Formula	Case	Functional	Remark	Log10 of the forward rate constant in s⁻¹ (200 °C)	Log10 of the forward rate constant in s⁻¹ (300 °C)	Log10 of the forward rate constant in s⁻¹ (400 °C)
reaction Ru(EtCp)(dmpd)* → Ru(dmpd)* + (EtCp)* on Ru(0001) precovered with 3.8 NH per nm²	1.59 nm² cell, dmpd: 2,4-dimethylpentadienyl	harmonic transition-state theory on optB88-vdW//rev-vdW-DF2	the same calculation in rev-vdW-DF2 missed its lab check on clean surfaces' barriers; the saddle is mainly another motion than the bond's breaking; may be too fast, as any rise to the separated fragments isn't counted	1.5	3.5	4.9